First-principles data

Task: estimate the PBE0-D3(BJ)/SMD//B3LYP-D4 result for the aqueous cleavage of the Si-N bond of Si(SiH3)3-NHSiH3 (a cluster model of silicon-rich nitride) by water (3 further explicit waters, in pure water, associative path) (remark: this method missed its lab check; in ωB97M-V/SMD it lies below a neighboring minimum, so is no barrier from that side).
Answer: G(TS1) − ΣG(isolated reactants) at 25 °C (Si–O bond formation and 2 H transfers) 93.4 kJ/mol and Gibbs free energy of TS2 (Si–N bond cleavage with H transfer) relative to the separated reactants at 25 °C 88.6 kJ/mol

Task: estimate the r²SCAN result for a Si–Y defect pair (Si_{Hf}–Y_{Hf}) in ferroelectric orthorhombic HfO₂ (in its lowest form at each charge) (remark: not checked against measurements).
Answer: relaxation volume in charge state -1 with the Fermi level at the valence band maximum 9.7 Å^3, defect relaxation volume in charge state -1 at E_F = E_CBM 7.9 Å^3, gradient of formation energy against tensile biaxial strain, (001) plane, charge -1, p-type limit (E_F at VBM) -237 meV/% and dE_f/dε (uniaxial stress ∥ [100], tensile ε > 0, q = -1, E_F = E_VBM) -94 meV/%

Q: What does HSE06+D3(BJ) give for an O vacancy near the interface of amorphous HfO2 on monolayer MoS2 (6.1 Å into the amorphous HfO2 from interface 2, at a site bonded to 3 Hf) (remark: one site in one model; one charge is only metastable; not converged with the cell's size; a lower structure may be missing; this method missed its lab check)?
A: The E_t − E_V (+2/+1, ML MoS₂) is 3.63 eV, the thermodynamic (+2/+1) charge-state transition level below the CB minimum of single-layer MoS₂ is -1.51 eV, the (+2/+1) charge transition level above the a-HfO₂ VBM is 4.50 eV, the depth of the (+2/+1) defect level below the conduction band edge of amorphous HfO₂ is 1.05 eV, the E_t − E_V (+2/0, ML MoS₂) is 3.35 eV and the thermodynamic (+2/0) charge-state transition level below the CB minimum of single-layer MoS₂ is -1.23 eV.

Task: estimate the harmonic transition-state theory on rev-vdW-DF2 result for the surface reaction SiCl₄_ad → SiCl₃_ad + Cl_ad on Si-terminated MoSi₂(112) (tetragonal phase) in the presence of 14.5 coadsorbed F per nm² (1.24 nm² cell) (remark: this method missed its lab check on clean surfaces' barriers; the surface itself rearranges; the layer has a lower arrangement that the search missed; the saddle has no imaginary mode on a rigid slab; may include a further rebuilding of the surface; the saddle is mainly another motion than the bond's breaking; may be too fast, as any rise to the separated fragments isn't counted).
Answer: log₁₀ of the forward rate constant k_f (s⁻¹) at 200 °C -22.6, log₁₀ of the forward rate constant k_f (s⁻¹) at 300 °C -16.7 and log₁₀ of the forward rate constant k_f (s⁻¹) at 400 °C -12.5

Task: estimate the r²SCAN result for an O atom (bonded to 3 Ga; 3.92 Å from the defect) at an O vacancy (charge +2; the missing O was bonded to 3 Ga; nearest metals Ga at 1.6 Å, Ga at 2.0 Å, Ga at 2.1 Å, In at 2.9 Å and Ga at 3.6 Å) in amorphous In-Ga-O with In:Ga = 1:5 (remark: not checked against measurements; a learned potential made the glass; without the cell's charged background, about 0.2 eV higher per unit of positive charge; with the core hole its sign may differ).
Answer: initial-state chemical shift of the O 1s binding energy from its mean in the defect-free film 0.96 eV and ΔE_B(O 1s, initial state) with respect to the same site in the defect-free cell 0.66 eV

Q: What does r²SCAN+rVV10 with HSE06 band edges give for Ba on Pb's site in rock-salt PbSe (Fm-3m) (in the growth that favours it most, with chemical potentials relative to the elements of -3.44 eV for Ba and 0 eV for Pb) (remark: not checked against measurements)?
A: The defect formation energy of the 0 charge state for E_F at the valence band edge is 0.17 eV and the formation energy for E_F in the middle of the band gap is 0.17 eV.

Task: estimate the RPBE//rev-vdW-DF2 result for the reaction Rh(MeCp)(chd)* → Rh(MeCp)* + chd* on Rh(211) precovered with 7.9 NH per nm² (1.78 nm² cell, chd: 1,3-cyclohexadiene) (remark: DFT didn't follow the whole path).
Answer: transition-state energy referenced to the vapor-phase reactant 2.77 eV

Q: What does DD-PBE0 on HSE06 geometries give for substitutional Cl on the O site (Cl_{O}) in cubic Y₂O₃ (Ia3̄, No. 206) (charge -1, spin 1, about C1 symmetry, nucleus: Cl with 4 Y at 2.54 to 2.75 Å and 2 O at 2.90 Å, part of the defect, 2.66 Å from the atom with the most spin)?
A: The ³⁵Cl NQCC is -4.82 MHz and the Voronoi atomic spin population ρ is 0.012 electrons.

Task: estimate the rev-vdW-DF2 result for Al(CH₃CH(CH₂)CH₃)2F on an Al-terminated D0₂₃-ZrAl₃(110) slab (remark: some starts fell apart, so it may be short-lived).
Answer: shortest adsorbate-surface Al-Al bond length 2.68 angstrom, nearest-neighbour Al_ads–Zr_surf distance 2.97 angstrom, nearest-neighbour C_ads–Al_surf distance 2.29 angstrom, nearest-neighbour F_ads–Al_surf distance 1.88 angstrom, longest intra-adsorbate Al-C bond length 2.18 angstrom and longest intra-adsorbate C-C bond length 1.55 angstrom

Task: estimate the harmonic transition-state theory on RPBE//rev-vdW-DF2 result for the splitting of surface-bound H₂O₂ into 2 surface-bound OH fragments on iridium(111) with a pre-existing chlorine coverage of 7.8 atoms per nm² (1.03 nm² cell) (remark: the layer rearranges into a higher form than its reference, and a lower one may exist; the saddle has no imaginary mode on a rigid slab; the search may have missed a lower arrangement of the layer; the saddle is mainly another motion than the bond's breaking; the reactant is unbound in this method, so this means little).
Answer: log₁₀ of the forward rate constant k_f (s⁻¹) at 200 °C 10.2, log₁₀ of the forward rate constant k_f (s⁻¹) at 300 °C 10.6 and log₁₀ of the forward rate constant k_f (s⁻¹) at 400 °C 11.0

Q: What does r²SCAN give for an In atom (bonded to 5 O at 2.07 to 2.24 Å) in amorphous mixed oxide of indium, gallium and zinc in the atomic proportions 2:3:1 (defect-free, quenched sample 4) (remark: such values missed their lab check, which had only other elements; a learned potential made the glass)?
A: The ¹¹⁵In quadrupole coupling C_Q (eQV_zz/h) is 326 MHz and the EFG tensor asymmetry is 0.22.

Task: estimate the HSE06 result for an Al–Be defect pair (Al_{B}–Be_{B}) in hexagonal BN (at the measured lattice, charge 0, spin 1/2, about C1 symmetry, nucleus: Be with 3 N at 1.54 to 1.59 Å, part of the defect, 1.59 Å from the atom with the most spin).
Answer: ⁹Be isotropic hyperfine interaction constant a 5.08 MHz, dipolar hyperfine coupling constant T of ⁹Be (A∥ = a_iso + 2T) -1.70 MHz, ⁹Be quadrupole coupling constant 2.32 MHz, asymmetry parameter of the electric-field-gradient (EFG) tensor 0.56, Voronoi atomic spin population ρ 0.006 electrons and integrated s spin density inside the atomic PAW sphere -0.004 electrons

Q: What does PBE0-D3(BJ)/SMD//B3LYP-D4 give for the aqueous oxidation of the Si-B bond of SiH2(OH)-BH3⁻ (a cluster model of boron-doped silicon) by H2O2 with F⁻ (3 further explicit waters, etchant at 1 mol/L, its parts already together, one-step oxidation) (remark: this method missed its lab check; continuum solvation is poor at so high a charge)?
A: The effective activation Gibbs energy at 25 °C (maximum rise above the lowest preceding minimum, reactants included) is 125.6 kJ/mol and the per-bond log10 TST rate (rate in s⁻¹) for 1 M preassociated etchant at T = 25 °C is -9.2.

Q: What does RPBE at r²SCAN's lattice give for a Si–Ti defect pair (Si_{C}–Ti_{Si}) in 4H-SiC (P6₃mc, No. 186) (4H polytype, charge +3, Cs symmetry, local vibrational mode: the 3rd highest of 6, mostly of atoms other than the defect's Si, in a phonon gap) (remark: its lab check passed, but had no case like this; the ground state's spin is unsure)?
A: The harmonic vibrational wavenumber is 677 cm^-1.

Task: estimate the transition-state theory on RPBE//r²SCAN+rVV10 result for the reaction O-In(NMe2)2* + H2O → O-In(NMe2)(OH)* + HNMe2 (co-reactant's ligand exchange; following O-H* + In(NMe2)3 → O-In(NMe2)2* + HNMe2; the grafted In is bonded to one O and one OH of the surface) on hydroxylated rutile SnO₂(110) with 4.7 on-top OH and 4.7 bridging OH per square nanometre (1.29 nm² cell) (remark: r2SCAN+rVV10 missed its lab check on barriers; sensitive to the slab's thickness; the starting fragment isn't quite the equation's).
Answer: log10 of the reaction rate per free site in s⁻¹ from the gas at 1 Torr and 400 °C 2.2, log10 k (s⁻¹) for barrier crossing from the adsorbed state, 100 °C 9.7, log10 k (s⁻¹) for barrier crossing from the adsorbed state, 200 °C 10.4, log10 k (s⁻¹) for barrier crossing from the adsorbed state, 300 °C 10.9 and log10 k (s⁻¹) for barrier crossing from the adsorbed state, 400 °C 11.2

Task: estimate the HSE06 ΔSCF on r²SCAN geometries result for a Zn atom (neighbours O at 1.99, 2.00 and 2.03 Å; H at 1.61 Å; nearest metal Zn at 2.89 Å; 1.61 Å from the defect) at an O vacancy holding one H (charge -1; as H on metal; the missing O was bonded to 2 Ga and 2 Zn; nearest metals Zn at 1.8 Å, Zn at 2.2 Å, Ga at 2.7 Å, Ga at 3.1 Å and Ga at 3.4 Å) in amorphous In-Ga-Zn oxide (In:Ga:Zn = 1:3:6) (remark: not checked against measurements; a learned potential made the glass; it may ionize in a larger cell; metals trap two of the electrons, and in HSE06 such forms are almost never as stable as charge +1; without the cell's charged background, about 0.2 eV higher per unit of positive charge).
Answer: Zn 2p core-level shift (CLS) from the mean Zn binding energy in the pristine film 0.32 eV

Q: What does HSE06 give for Ni on Si's site in zinc-blende SiGe (F-43m) (an ordered alloy, charge -1, spin 1/2, about Cs symmetry, nucleus: Si with 4 Ge at 2.40 to 2.43 Å, 3.71 Å from the atom with the most spin, mean of 2 alike) (remark: not the lowest state that a search found; not HSE06's ground state; the isotropic part lacks core polarization)?
A: The isotropic ²⁹Si hyperfine parameter A_iso is -17.7 MHz and the silicon-29 dipolar hyperfine coupling constant (A∥ − A_iso)/2 is -1.29 MHz.

Q: What does rev-vdW-DF2 give for the reaction CH3OH* → CH2OH* + H* on Ru(0001) precovered with 2.9 tmm per nm² (1.02 nm² cell, tmm: trimethylenemethane) (remark: this method missed its lab check on clean surfaces' barriers; it binds differently on the clean surface)?
A: The transition-state destabilization relative to the clean surface, both energies referenced to the gas (positive = less stable) is 0.64 eV.

Q: What does r²SCAN give for an In atom (bonded to 6 O; 3.60 Å from the defect) at an O vacancy holding one H (charge +1; as H on metal; the missing O was bonded to 1 In, 2 Ga and 1 Zn; nearest metals Ga at 1.8 Å, Zn at 1.8 Å, In at 2.2 Å, Ga at 2.9 Å and In at 3.7 Å) in amorphous mixed oxide of indium, gallium and zinc in the atomic proportions 2:1:1 (remark: not checked against measurements; a learned potential made the glass; without the cell's charged background, about 0.2 eV higher per unit of positive charge; with the core hole its sign may differ)?
A: The initial-state chemical shift of the In 1s binding energy from its mean in the defect-free film is -0.11 eV and the ΔE_B(In 1s, initial state) with respect to the same site in the defect-free cell is -0.29 eV.

Q: What does r²SCAN with a full core hole give for an O atom (neighbours Zn at 1.93 Å (which has 4 O), Zn at 1.97 Å (4 O), Zn at 1.97 Å (4 O), In at 2.20 Å (5 O); 2.74 Å from the defect) at an O vacancy (charge 0; the missing O was bonded to 2 In and 2 Zn; nearest metals Zn at 1.7 Å, In at 2.1 Å, In at 2.1 Å, Zn at 2.7 Å and Zn at 3.3 Å) in amorphous In-Zn-O with In:Zn = 1:2 (1 eV broadening, energy scale calibrated to ZnO's measured peak) (remark: not checked against measurements; a learned potential made the glass; it may ionize in a larger cell)?
A: The O K-edge σ_abs at peak 1 of 4 is 0.85 Mb, the O K-edge XAS peak cross-section (peak 2 of 4) is 0.85 Mb, the σ_peak (O K-edge XAS, peak 3 of 4) is 0.39 Mb and the absolute height of the 4th of 4 oxygen K-edge XAS peaks is 0.40 Mb.

Q: What does PBEsol on rescaled r²SCAN geometries give for an interstitial N atom (Nᵢ) in Mo₂C (molybdenum carbide) (Pbcn, No. 60) (most stable site, N taken from NH3 with release of H2) (remark: not checked against measurements; the lowest interstitial has a host atom off its site, which may take a high barrier to reach; in the undisturbed crystal it would dissolve less, bind to vacancies more strongly and perhaps move faster)?
A: The solution energy E_sol excluding zero-point energy is 1.57 eV and the solution energy E_sol with r²SCAN ZPE is 1.15 eV.

Q: What does binary-encounter-Bethe (BEB) theory on Hartree-Fock orbitals with an ωB97M-V threshold give for gaseous SnMe3(CH2Ph) (name: (benzyl)trimethyltin) (remark: this method missed its lab check)?
A: The peak electron-impact total ionization cross section (TICS) is 28.0 Å².

Q: What does ωB97X-D3(BJ) give for the TS of the protolysis TiI₄(g) + CH₃C(O)OH(g) → Ti(CH₃C(O)O)I3(g) + HI(g) (singlet path)?
A: The r_H–I (forming bond) is 1.67 angstrom and the forming-bond H-I Mayer BO is 0.83.

Q: What does r²SCAN give for a vacant S site (Va_{S}) in tungstenite (WS₂) (P6₃/mmc, No. 194) (net spin 0 μB at charge 0 and 1 μB at charge -1) (remark: from an extrapolated curve; such barriers missed their lab check, and real ones can be far lower)?
A: The classical electron trapping barrier from configuration-coordinate potential energy curves, defect charge 0 before capture is 0.03 eV.

Q: What does r²SCAN+rVV10 give for the band of the antisymmetric Si-C stretch of CH3 bonded to Si (mixed with the rock of CH3 bonded to Si; 5 modes per cell) on OSiMe3/OH-terminated a-SiO₂ (2.1 and 2.1 groups/nm², respectively) (1.5 nm² cell) (remark: one small patch, and a learned potential made the glass; less sure, as it couples to atoms that were held)?
A: The participation of the named motion in the band is 45 %.

Q: What does ωB97X-D3(BJ) give for the gas-phase conversion of W(CH₃O)₂F₄ to W(CH₃O)₃F₃ via protonolysis by CH₃OH with release of HF?
A: The Δ_rS(298 K, 1 bar) is -13.8 J/(mol K) and the zero-point energy difference (products minus reactants) is -6.4 kJ/mol.

Task: estimate the transition-state theory with Eckart tunneling on PBE0-D3(BJ)//ωB97X-D3(BJ) result for the gas-phase protolysis Sc(Me-amd)3 + H2O2 → Sc(Me-amd)2(OOH) + HMe-amd (HMe-amd: N,N'-dimethylacetamidine, Me-amd: N,N'-dimethylacetamidinate) (remark: the same calculation in ωB97M-V missed its lab check on rates; overstated, as the saddle lies below the reactants).
Answer: base-10 logarithm of the limiting high-pressure rate constant k_∞ in cm³ molecule⁻¹ s⁻¹ at 100 °C -9.5, base-10 logarithm of the limiting high-pressure rate constant k_∞ in cm³ molecule⁻¹ s⁻¹ at 200 °C -10.3, base-10 logarithm of the limiting high-pressure rate constant k_∞ in cm³ molecule⁻¹ s⁻¹ at 300 °C -11.2 and base-10 logarithm of the limiting high-pressure rate constant k_∞ in cm³ molecule⁻¹ s⁻¹ at 400 °C -11.8

Q: What does PBEsol on HSE06 geometries give for substitutional Pt on the Ti site (Pt_{Ti}) in rutile TiO₂ (charge +2, spin 1, about C1 symmetry, nucleus: Pt with 6 O at 1.91 to 1.97 Å, part of the defect, 1.91 Å from the atom with the most spin)?
A: The Voronoi atomic spin population ρ is 0.507 electrons.

Q: What does TASK on r²SCAN geometries give for vanadium-doped germanium (Fd-3m) with a substitutional dopant concentration of 6.8×10²⁰ cm⁻³ (1.56 at.%) (periodic array of neutral dopants, at the undoped r2SCAN lattice, no spin-orbit coupling, conduction band edge taken at L) (remark: not checked against measurements)?
A: The average energy of the majority-spin V d states in the valence band relative to the VB edge is -0.64 eV, the bottom of the majority-spin V d level in the valence band (above the valence band edge) is -0.84 eV, the vanadium d band top in the valence band, majority spin, above the valence band edge is -0.47 eV, the filling of the majority-spin V d level in the valence band is 100 % and the share on V of the majority-spin V d level in the valence band is 63 %.

Task: estimate the PBEsol on HSE06 geometries result for interstitial H (charge +1; 2.8 Å into the GaN from the interface at the N face (000-1) of GaN; nearest its centre are H at 0.0 Å, N at 1.0 Å and Ga at 2.0 Å) in a stack of pseudomorphic Al0.25Ga0.75N on GaN(0001) (remark: atoms' shifts narrowly missed their lab check; one small model of the interface; the alloy is an ordered stand-in).
Answer: defect-induced N 1s BE shift without final-state effects (mean of 4 atoms 3.3 Å from the defect center) 0.32 eV and defect-induced Ga 2p BE shift without final-state effects (mean of 2 atoms 3.4 Å from the defect center) 0.33 eV

Task: estimate the PBEsol result for C diffusion along the Σ17 (410)[001] symmetric tilt grain boundary in fcc Cu (remark: the same calculation in r2SCAN missed its lab check).
Answer: interstitial C migration energy along [001] 0.71 eV and interstitial C migration energy along [14̄0] 1.49 eV

Task: estimate the harmonic transition-state theory on r²SCAN+rVV10//rev-vdW-DF2 result for the surface reaction AlI₃* → AlI₂* + I* over NiAl(110) (Al/Ni termination) at a Me-amd coverage of 3.0 per nm² (1.64 nm² cell, Me-amd: N,N'-dimethylacetamidinate) (remark: the same calculation in rev-vdW-DF2 missed its lab check on clean surfaces' barriers; any barrier to entering the layer is left out; no saddle, as the path falls straight to the products; may be too fast, as any rise to the separated fragments isn't counted).
Answer: log10 of the reactive sticking probability at 300 °C, assuming no blocking by the layer 0.0